Ir3Te8 [R-3] | optB88-vdW | E_f: -0.10 eV per atom
ZrHf3CN3 [Pmm2] | optB88-vdW | E_f: -1.78 eV per atom
InCuZr6 [Pm-3] | vdW-DF-cx | E_f: -0.13 eV per atom
ordered Zn0.2Cd0.8Se [I-4] | r2SCAN+SOC | E_f: -0.77 eV per atom
Ti2S3Se [Pm] | rev-vdW-DF2 | E_f: -1.44 eV per atom
dicobalt boride [C2/m] | HSE (remark: doubtful) | E_f: -0.15 eV per atom
In2CuAgTe4 [I-42m] | HSE (remark: doubtful: it includes the strain energy of another functional's geometry) | E_f: -0.42 eV per atom
PbSnAg6Ba2 [Amm2] | r²SCAN | E_f: -0.26 eV per atom
LaBiAl2O6 [Imm2] | GGA-PBEsol | E_f: -2.78 eV per atom
MgCd4O5 [I-4] | r²SCAN | E_f: -1.50 eV per atom
ordered MnRu2Al1.5In1.5 [I4/mmm] | mBEEF (remark: doubtful: it includes the strain energy of another functional's geometry) | E_f: -0.26 eV per atom
SnZnAuRu [F-43m] | HSE | E_f: 0.06 eV per atom
zirconium disulphide [Fd-3m] | DFT-LDA | E_f: -1.67 eV per atom [measured: ZrS2 (α, P-3m1): formation enthalpy = -577.39 kJ/mol (298 K)]
Au2HfMg [Fm-3m] | HSE | E_f: -0.57 eV per atom
AgCd3Ta6 [Amm2] | WC | E_f: 0.14 eV per atom
AlMnSi [Pnma] | PET-OMat-S (machine-learned potential) | E_f: -0.39 eV per atom
Cr2WTi [Fm-3m] | r²SCAN | E_f: 0.13 eV per atom
Ga3BP4 [P-4m2] | HSE | E_f: -0.33 eV per atom
BiAgMgBa [F-43m] | GGA-PBEsol | E_f: -0.32 eV per atom
Sc3RhNi2 [P4/mmm] | HSE | E_f: -0.75 eV per atom
Ga2ZnSSe3 [P1] | PET-OMat-S (machine-learned potential) | E_f: -0.66 eV per atom
CaAu2Te2 [P-3m1] | r2SCAN+D3(BJ) | E_f: -0.69 eV per atom
Sn2HfGeO8 [Immm] | r²SCAN | E_f: -2.27 eV per atom
ordered Ag2CdSiSe0.5S3.5 [Pm] | GGA-PBEsol | E_f: -0.46 eV per atom
VLi3Te4 [P-43m] | GGA-PBEsol | E_f: -0.54 eV per atom
ordered Sr0.75Ca0.25RhSn [I4mm] | HSE | E_f: -0.74 eV per atom
GeSi6C [P3m1] | GGA-PBEsol | E_f: 0.25 eV per atom
PoSe2 [C2/m] | r2SCAN+rVV10 | E_f: -0.07 eV per atom
caesium triiodide [R-3m] | r²SCAN | E_f: -1.11 eV per atom [measured: CsI3 (orthorhombic, Pnma): formation enthalpy = -0.935 eV/atom]
Sc3Cd3As3SeS2 [Cm] | DFT-LDA | E_f: -0.79 eV per atom
ordered Ba0.5Ca0.5F2 [Cmcm] | r²SCAN | E_f: -4.10 eV per atom
TiZr4NbN6 [P4mm] | r²SCAN | E_f: -1.78 eV per atom